Calculated properties

Bi2S3 (C2/m)
functional: r2SCAN+D3(BJ)
Bi–neighbour distance averaged over the 3 closest atoms: 2.656 Å

MoP (11-20) (P-6m2), thickness t = 6.4 Å
functional: rev-vdW-DF2
electron work function: 4.80 eV